* (111) face of bare rhodium, ordered monolayer of the alcohol C18H38O (R-OH → RO* + ½ H2, R = octadecyl), molecules packed at 4.6 per nm², 2 to a cell: rev-vdW-DF2 (remark: this kind of calculation missed its lab check) monolayer thickness (from the uncoated surface's top atom to the molecules', not counting H) 19.9 Å
* (CH3)2NH adsorbed on the clean Re(0001) surface, molecular adsorption, coverage 0.95 nm⁻²: r²SCAN+rVV10 net Bader charge on the adsorbate 0.06 e, work function change on adsorption -1.03 eV
* reaction CH3* → CH2* + H* on Si-terminated CoSi2(111) precovered with 5.4 CH3 per nm², surface cell area 1.12 nm²: optB88-vdW//rev-vdW-DF2 (remark: the same calculation in rev-vdW-DF2 missed its lab check on clean surfaces' barriers; the surface itself rearranges; counts from the reactant's rearranged layer) reverse activation barrier from the separately adsorbed products 0.65 eV, energy of the transition state less that on the clean surface, both relative to the gas -0.08 eV
* α-Al2O3, interstitial C (C_i), net charge +4 e: r²SCAN + T-matrix (remark: not checked against measurements; the defect's scattering is probably a little low; a charged defect's resonance can depend on the cell's size) lowest resonant phonon-scattering frequency (sharp or broad, from the scattering phase shifts) 7.4 THz
* Zn adatom on free-standing O-doped 1H-MoSe2 monolayer (one upper-face Se replaced by O): HSE06+rVV10 on r²SCAN+rVV10 geometries (remark: the same calculation in r2SCAN+rVV10 missed its lab check) binding energy (at its deepest site, against the free atom, positive if bound) 0.44 eV, energy relative to the free atom (at the transition state for passing through) 2.83 eV, energy relative to an adatom on the pristine sheet (at its deepest site) -0.21 eV, energy relative to an adatom on the pristine sheet (at the transition state for passing through) 3.06 eV
* Mg-Hf co-doped h-BN-like AlN (8.33% Mg, 8.33% Hf of cation sites), constrained to be planar, pinned to the wurtzite polymorph's (0001) surface mesh, biaxial in-plane strain of +1%, cation disorder from a single Al40Mg4Hf4N48 SQS: HSE06 on r²SCAN+rVV10 geometries (remark: not checked against measurements) highest filled level relative to the wurtzite film's (aligned at the anions) 1.06 eV, lowest empty level relative to the wurtzite film's (aligned at the anions) 0.24 eV
* pair of In2S3 monolayers isostructural with α-In2Se3 and stacked fourfold side to fourfold side as AcBbA (lower) and BcCaB (upper), under a normal load of 1 GPa, stacking sequence read from the bottom, uppercase = anion: r²SCAN+rVV10 (remark: not checked against measurements; a layer's own planes slip at some shifts, so it may keep its form only by symmetry) valence band maximum relative to the vacuum above (at 0.29 of the way from Γ to M) -7.400 eV, share of the valence band maximum on layer 1 from the bottom 100 %, share of the valence band maximum on layer 2 from the bottom 0.00 %, conduction band minimum relative to the vacuum above (at Γ) -6.012 eV, share of the conduction band minimum on layer 1 from the bottom 46 %, share of the conduction band minimum on layer 2 from the bottom 54 %
* clean β-Si3N4(0001) slab, band of the N-C stretch of CH3 bonded to N (mixed with the C-C stretch of CH3 bonded to C; the lower in wavenumber of 2 such; one mode per cell) at the reacting site after the step Hf(NEtMe)4 → Hf(NEtMe)3* + NEtMe*, cell area 1.5 nm²: r²SCAN+rVV10 (remark: not checked against measurements; the product may have lower forms) infrared intensity (per cell, field normal to the surface) 0.7 km/mol
* a-HfAl2O5, reaction Hf-O + H2 → Hf-H + H-O of one molecule with one Hf-O bond, for one 2.09 Å bond chosen for a low-energy transition state, attacked Hf bonded to 6 O, leaving O bonded to 2 Al and 1 Hf at 99° and 111° to that bond: transition-state theory on r²SCAN+rVV10 (remark: not checked against measurements; a learned potential made the glass; other bonds change too; includes the molecule's move from another atom, where it may react more easily; rough, as the saddle's unstable mode wasn't resolved; the attacked bond doesn't fully break; no tunnelling or back reaction) log10 of the prefactor in s⁻¹ (including the zero-point term, 25 °C) 12.0, log10 of the prefactor in s⁻¹ (including the zero-point term, 400 °C) 12.1, log10 of the prefactor in s⁻¹ (including the zero-point term, 900 °C) 12.0
* amorphous GeS2, reaction Ge-S + HBr → Ge-Br + H-S of one molecule with one Ge-S bond, at one 2.21 Å bond picked as typical, with the attacked Ge bonded to 4 S, and the leaving S to 2 Ge at an angle of 98° to the bond: r²SCAN+rVV10 (remark: a learned potential made the glass; other bonds change too) zero-point correction to the reaction energy (from the free gas and the empty glass) 0.07 eV
* monoclinic HfO2 [No. 14], Ba–Ba complex (Ba_Hf–Ba_Hf), charge -1, spin 1/2, about C1 symmetry, nucleus: Ba with 10 O at 2.32 to 3.31 Å, part of the defect, 2.45 Å from the atom with the most spin: DD-PBE0 on HSE06 geometries (remark: this charge is never the stable one) quadrupole coupling eQVzz/h of ¹³⁷Ba -115 MHz, net spin on the atom (in its Voronoi cell) 0.022 electrons
* H-covered 3C-SiC(001)-2×1, neutral N atom on Si's site, 1.52 nm² cell: HSE06-D3(BJ)//r²SCAN+rVV10 (remark: r2SCAN+rVV10 missed its lab check; the dopant has lost some of that site's bonds) segregation energy from the ninth atomic layer to the top atomic layer, with that site's H gone to the gas as ½ H2 (negative if favourable) -4.04 eV
* HfF4(100) slab with one more HfF4 unit, reaction Hf(C2H5)4* → Hf(C2H5)4(g) at the added Hf atom (originally bonded to 6 F), 1.52 nm² surface cell: HSE06-D3(BJ)//r²SCAN+rVV10 (remark: not checked against measurements) desorption energy of the etch product 1.36 eV
* H-covered GaN(0001) surface with (2×2) periodicity and N adatoms, reaction Ga(CH3)3(g) + H* → Ga(CH3)2* + CH4(g) (exchange with a surface group; the molecule's C atom bonds to the surface group's H atom, and the rest of the molecule stays on the surface) at a surface N adatom, 1.05 nm² surface cell: RPBE//r²SCAN+rVV10 (remark: not checked against measurements; a lower path may exist) activation barrier (from the adsorbed state) 0.96 eV, overall barrier (largest rise from any state to a later one, desorption included) 1.45 eV
* (001)-oriented anatase TiO2 after surface hydroxylation (4.7 × 10¹⁴ terminal OH groups/cm²), Si atom (bonded to C and 3 Cl, and to O of the surface) of intact adsorbed Si(nPr)Cl3, surface coverage 0.78 nm⁻²: r²SCAN ΔSCF on r²SCAN+rVV10 geometries (remark: its lab check passed, but had no case like this; the real surface's full reconstruction is left out) core-level Si 2p3/2 binding energy (from the vacuum level of the adsorbate-free surface, calibrated to one measured line) 107.86 eV
* bare TiN(100), ordered monolayer of the phosphonic acid C6H2F5O3P (R-PO(OH)2 → RPO3H* + ½ H2, R = pentafluorophenyl), 3.2 molecules per nm², 2 per cell: r²SCAN+rVV10 on rev-vdW-DF2 geometries (remark: not checked against measurements) reaction energy per molecule (from the uncoated surface and the gas, negative if favourable) -3.85 eV, work function of the uncoated surface 2.79 eV
* Fe [No. 229], pure shear stress on the (112) plane in the [11-1] direction: PBEsol magnetic moment (per 1-atom cell, at 0% shear strain) 2.1 μB, magnetic moment (per 1-atom cell, at 1.4% shear strain) 2.1 μB, magnetic moment (per 1-atom cell, at 3.5% shear strain) 2.1 μB, magnetic moment (per 1-atom cell, at 7% shear strain) 2.11 μB, magnetic moment (per 1-atom cell, at 10.5% shear strain) 2.13 μB, magnetic moment (per 1-atom cell, at 14% shear strain) 2.17 μB
* amorphous In-Ga-Zn-O (In:Ga:Zn = 1:4:1), O atom (of a hydroxyl; neighbours Ga at 1.91 Å (which has 4 O), Ga at 1.93 Å (5 O); H at 0.983 Å; 0.98 Å from the defect) at interstitial H (charge +1; as a hydroxyl; nearest metals Ga at 2.4 Å, Ga at 2.4 Å, Ga at 2.8 Å, Zn at 2.9 Å and Ga at 3.0 Å): HSE06 on r²SCAN geometries (remark: such values missed their lab check; a learned potential made the glass) quadrupole coupling C_Q of ¹⁷O 6.35 MHz, field-gradient asymmetry η 0.55
* protolysis reaction RhF6(g) + (CH3)3CNH2(g) → Rh((CH3)3CNH)F5(g) + HF(g): r²SCAN-D4//ωB97X-D3(BJ) (remark: the same calculation in ωB97M-V missed its lab check on activation energies) activation enthalpy at 298 K (from separated reactants, quartet path) -18.8 kJ/mol
* tetragonal SrTiO3 [No. 140], Ru-for-Ti substitution (Ru_Ti), charge +1, spin 3/2, about C1 symmetry, nucleus: O with 1 Ru at 1.95 Å, 1 Ti at 1.98 Å and 2 Sr at 2.68 to 2.69 Å, 1.95 Å from the atom with the most spin: HSE06 (remark: some of the distortion may be the host's own) principal ¹⁷O hyperfine value (smallest in size) 4.79 MHz, principal ¹⁷O hyperfine value (middle in size) -5.35 MHz, principal ¹⁷O hyperfine value (largest in size) -5.45 MHz, core-polarization part of the isotropic ¹⁷O hyperfine coupling 4.59 MHz
* amorphous HfOF2, ligand transfer F* + BCl3 → Cl* + BFCl2, which hands Cl to a top Hf atom (originally bonded to 6 F), 1.39 nm² surface cell: transition-state theory on rev-vdW-DF2//r²SCAN+rVV10 (remark: r2SCAN+rVV10 missed its lab check on barriers; a lower path may exist; one site of one small amorphous model; the barrier may be largely the molecule's release from another site) log10 of the rate of crossing the barrier in s⁻¹ (from the gas at 1 Torr, per free site, 150 °C) 0.3, log10 of the rate of crossing the barrier in s⁻¹ (from the gas at 1 Torr, per free site, 250 °C) 0.5, log10 of the rate of crossing the barrier in s⁻¹ (from the gas at 1 Torr, per free site, 350 °C) 0.6, log10 of the rate constant of crossing the barrier in s⁻¹ (from the adsorbed state, 150 °C) 7.8, log10 of the rate constant of crossing the barrier in s⁻¹ (from the adsorbed state, 250 °C) 8.8, log10 of the rate constant of crossing the barrier in s⁻¹ (from the adsorbed state, 350 °C) 9.4
* amorphous In-Ga-Zn oxide (In:Ga:Zn = 2:3:1), O atom (bonded to 2 In and 1 Zn; to 3 In without the defect; 1.66 Å from the defect) at interstitial H (charge -1; as a hydroxyl; nearest metals Zn at 2.2 Å, In at 2.4 Å, In at 2.6 Å, In at 2.8 Å and Ga at 3.3 Å): r2SCAN (remark: such values missed their lab check; a learned potential made the glass; metals trap two of the electrons, and in HSE06 such forms are almost never as stable as charge +1) quadrupole coupling C_Q of ¹⁷O 4.37 MHz, field-gradient asymmetry η 0.47
* beta-Ga2O3 [No. 12], C–Li complex (C_O–Li_i), charge 0, spin 1/2, on the O site with 4 Ga at a mean 2.01 Å, about C1 symmetry, nucleus: Ga with 5 O at 1.95 to 2.17 Å and 1 C at 2.05 Å, 2.05 Å from the atom with the most spin: HSE06 (remark: this charge is never the stable one) quadrupole coupling eQVzz/h of ⁶⁹Ga -36.0 MHz, field-gradient asymmetry η 0.07, net spin on the atom (in its Voronoi cell) 0.021 electrons, net s spin on the atom (in its PAW sphere) 0.004 electrons, net p spin on the atom (in its PAW sphere) 0.010 electrons, net d spin on the atom (in its PAW sphere) 0.007 electrons
* amorphous In-Ga-Zn-O (In:Ga:Zn = 2:1:3), O atom (bonded to 1 In and 3 Zn; 3.48 Å from the defect) at interstitial H (charge +1; as a hydroxyl; nearest metals Zn at 2.2 Å, Zn at 2.4 Å, Zn at 2.4 Å, Zn at 2.5 Å and Zn at 3.2 Å): r2SCAN (remark: such values missed their lab check; a learned potential made the glass; includes a lasting rearrangement of the glass) quadrupole coupling C_Q of ¹⁷O -3.25 MHz, field-gradient asymmetry η 0.83
* the aqueous oxidation of the Si-Si bond of SiF3-SiH3 (a cluster model of silicon) by H2O2 with HF, 3 further explicit waters, etchant at 1 mol/L, its parts already together, multistep oxidation: ωB97M-V/SMD//B3LYP-D4 (remark: this method missed its lab check) Gibbs energy of the reactant complex relative to the separated reactants (25 °C) 27.8 kJ/mol, Gibbs energy of the first transition state relative to the separated reactants (Si-O forms and 2 H transfers, 25 °C) 37.2 kJ/mol, Gibbs energy of the intermediate relative to the separated reactants (adduct, 25 °C) 33.0 kJ/mol, Gibbs energy of the second transition state relative to the separated reactants (2 Si-O bonds form, Si-Si breaks, O-O breaks and H transfer, 25 °C) 65.3 kJ/mol, Gibbs energy of the product complex relative to the separated reactants (25 °C) -551.2 kJ/mol
* amorphous In-Ga-Zn-O (In:Ga:Zn = 10:1:1), O atom (bonded to 3 In and 1 Zn; 3.71 Å from the defect) at an O vacancy (charge 0; the missing O was bonded to 2 In and 1 Ga; nearest metals Ga at 1.5 Å, In at 1.6 Å, In at 2.3 Å, In at 3.2 Å and In at 3.5 Å): r2SCAN (remark: such values missed their lab check; a learned potential made the glass) quadrupole coupling C_Q of ¹⁷O -4.47 MHz, field-gradient asymmetry η 0.34
* alpha-quartz SiO2, B–Ge complex (B_Si–Ge_Si), spin magnetic moments of 1 and 0 μB in charge states -2 and -3, respectively, metastable in charge state -3: DD-r²SCAN (remark: one charge is never the lowest (negative U); the pair isn't bound at some charges; an unsure charge correction; one vibration describes it poorly; such barriers missed their lab check, and real ones can be far lower) classical capture barrier from the configuration-coordinate curves (electron capture at charge -2) 0.27 eV, Marcus capture barrier (electron capture at charge -2) 0.08 eV
* an O vacancy near the interface of SiO2 on GaN(1-100), 1.5 Å into the amorphous SiO2 from interface 1, at a site bonded to 2 Si: TASK (remark: one site in one model; a metastable level in HSE06; a nearby site is lower; a lower state of another sort isn't counted; the same calculation in HSE06 missed its lab check) transition level above valence band of GaN (+1/0) 0.32 eV
* zinc-blende BN, C–Mg complex (C_B–Mg_B), charge -1, spin 1/2, about C1 symmetry, nucleus: B with 4 N at 1.54 to 1.59 Å, 2.55 Å from the atom with the most spin: DD-PBE0 on HSE06 geometries (remark: this charge is never the stable one) isotropic ¹¹B hyperfine coupling a 11.1 MHz, axial ¹¹B hyperfine coupling b (A∥ = a + 2b) 1.82 MHz, quadrupole coupling eQVzz/h of ¹¹B 0.30 MHz, net spin on the atom (in its Voronoi cell) 0.017 electrons
* an O vacancy holding one H in amorphous In-Ge oxide (In:Ge = 5:1), mean over sites: HSE06 (relaxed in HSE06) + transition-state theory with r²SCAN prefactors (remark: a learned potential made the glass; not checked against measurements; in r2SCAN it would probably ionise first at some sites) log10 of the lowest-barrier hop's rate per second (charge +1, H moves among the metals, at 100 °C) -6.4, log10 of the lowest-barrier hop's rate per second (charge +1, H moves among the metals, at 250 °C) -1.0, log10 of the lowest-barrier hop's rate per second (charge +1, H moves among the metals, at 400 °C) 2.0
* O1 Zn1, Ag–Si complex (Ag_Zn–Si_Zn), charge +2, spin 1/2, about C1 symmetry, nucleus: Zn with 4 O at 1.96 to 1.98 Å, 3.1 Å from the atom with the most spin: DD-PBE0 on HSE06 geometries net spin on the atom (in its Voronoi cell) 0.009 electrons
* Al1 N1 [No. 186], brittle cleavage along a (10-10) sheet of Cd solutes occupying Al lattice sites, B4 structure, planar density of cadmium atoms 1.62/nm², equivalent to 1 in 4 primitive cells of the plane, zero net cell charge, atomic layers 1.79 Å apart at the cleavage plane, each half ending in Al and N: r2SCAN (remark: not checked against measurements; may depend on the slab's thickness) change in the relaxed work of separation per Cd atom (its segregation energy from the crystal to the new surface, negative if it embrittles) -2.02 eV, relative change in the relaxed work of separation (from the pure crystal's) -10.8 %, relaxed work of separation (both faces together) 4.32 J/m²